DFT results

We ran PBEsol on CsPbTlBr₆ (space group P312, no. 149) and found that its ΔEf is -1.06 eV/atom.

We ran BEEF-vdW on η-carbide Nb₃Cr₃C (remark: doubtful: it includes the strain energy of another functional's geometry) and found that its ΔEf is -0.21 eV/atom.

We ran WC on ordered PbS₀.₂Se₀.₈ (space group I4/m, no. 87) (remark: doubtful: it includes the strain energy of another functional's geometry) and found that its ΔEf is -0.60 eV/atom.

When TaAlN₂ (space group P3m1, no. 156) is calculated with PET-OMat-S (machine-learned potential), the ΔEf is -0.98 eV/atom.

When SrCa2As2P (space group Amm2) is calculated with LDA (remark: doubtful: it includes the strain energy of another functional's geometry), the ΔEf is -1.17 eV/atom.

We ran HSE06 on Sn₃Ge₅S₃Te₅ (space group Pm, no. 6) (remark: doubtful: it includes the strain energy of another functional's geometry) and found that its ΔEf is -0.15 eV/atom.

When Ti3Co3Pt2Al2 (space group C2/m) is calculated with PET-OMat-S (machine-learned potential), the ΔEf is -0.66 eV/atom.

When HgZn₄S₂Te₃ (space group Cm, no. 8) is calculated with HSE06, the ΔEf is -0.61 eV/atom.

We ran PBEsol on Cs2PbF2Cl2 (space group I4/mmm) and found that its ΔEf is -2.16 eV/atom.

We ran r²SCAN on CoPt₂Al₄ (space group P2/m, no. 10) and found that its ΔEf is -0.84 eV/atom.

We ran LDA on YNi₂Zn₄ (space group I4/mmm, no. 139) (remark: doubtful: it includes the strain energy of another functional's geometry) and found that its ΔEf is -0.31 eV/atom.

When AuInBi (space group P3m1) is calculated with HSE06 (remark: doubtful: it includes the strain energy of another functional's geometry), the ΔEf is -0.12 eV/atom.

We ran LDA on Al3GaSb2As2 (space group Cmm2) and found that its ΔEf is -0.26 eV/atom.

We ran optB86b-vdW on RuIr2NiAl4 (space group P4mm) (remark: doubtful: it includes the strain energy of another functional's geometry) and found that its ΔEf is -0.83 eV/atom.

We ran OFR2 on AuAg (space group P-3m1) (remark: doubtful: it includes the strain energy of another functional's geometry) and found that its ΔEf is -0.03 eV/atom. As measured, Ag0.5Au0.5 (alloy, Fm-3m) has a formation enthalpy of -0.0412 eV/atom (solid solution).

When Li₂UBr₆ (space group C2/m, no. 12) is calculated with HSE06 (remark: doubtful: it includes the strain energy of another functional's geometry), the ΔEf is -1.76 eV/atom.

When Ba3BiAsS8 (space group P3m1) is calculated with PBEsol, the ΔEf is -0.99 eV/atom.

When CaAg₂SnS₄ (space group I4̄2m, no. 121) is calculated with r2SCAN+D3(BJ)-ATM (remark: doubtful: it includes the strain energy of another functional's geometry), the ΔEf is -0.86 eV/atom.

When W₃Sn (space group Pm3̄n, no. 223) is calculated with MACE-MPA-0 (machine-learned potential), the ΔEf is 0.37 eV/atom.

When CaZnTeO₅ (space group C2/c, no. 15) is calculated with r²SCAN, the ΔEf is -1.90 eV/atom.

We ran r2SCAN+D4 on In4AlGaTe2Se4 (space group Cm) (remark: doubtful: it includes the strain energy of another functional's geometry) and found that its ΔEf is -0.58 eV/atom.

We ran rVV10 on a 2D form of V₂Sn₃S₁₀ (space group C2/m, no. 12) (1L) and found that its ΔEf is -0.55 eV/atom.

When VW₃Co₄Ge₄ (space group Pm, no. 6) is calculated with MACE-MPA-0 (machine-learned potential), the ΔEf is -0.11 eV/atom.

We ran MACE-MPA-0 (machine-learned potential) on Sc₆Zr₃SO₂ (space group C2/m, no. 12) and found that its ΔEf is -1.25 eV/atom.

We ran r2SCAN+SOC on LaTaGe (space group P4/nmm) (remark: doubtful: it includes the strain energy of another functional's geometry) and found that its ΔEf is -0.58 eV/atom.

We ran MS-PBEl on NiAl₂Ru₂ (space group P4/m, no. 83) and found that its ΔEf is -0.55 eV/atom.

We ran PBEsol on Y3Ru2Au (space group P4/mmm) and found that its ΔEf is -0.50 eV/atom.

We ran BEEF-vdW on FeRuPd₂Ni₄B₄ (space group Amm2, no. 38) (remark: doubtful: it includes the strain energy of another functional's geometry) and found that its ΔEf is -0.06 eV/atom.

We ran r2SCAN+SOC on Rh₂Au₃Zn₄ (space group P3̄m1, no. 164) (remark: doubtful: it includes the strain energy of another functional's geometry) and found that its ΔEf is -0.31 eV/atom.

We ran r²SCAN on A15 V₃Pt (space group Pm3̄n, no. 223) and found that its ΔEf is -0.48 eV/atom.

When Rb₃Lu₂ScPo₆ (space group C2/m, no. 12) is calculated with r²SCAN, the ΔEf is -1.27 eV/atom.

When NbWSe₂Te₂ (space group P3m1, no. 156) is calculated with rev-vdW-DF2, the ΔEf is -0.45 eV/atom.